r2SCAN ΔSCF on HSE06 geometries run on nitrided SiO2/Si(001), Si atom (bonded to 3 O at 1.61 to 1.63 Å and 1 N at 1.72 Å; 0.9 Å into the amorphous SiO2 from the interface) in a stack (remark: atoms' shifts narrowly missed their lab check; one small model of the interface; the frozen core made Si's shifts 12% too large in test molecules; includes this model's interface dipole) finished: core-level shift (CLS) of Si 2p from its mean binding energy at interior sites of the silicon layer = 3.59 eV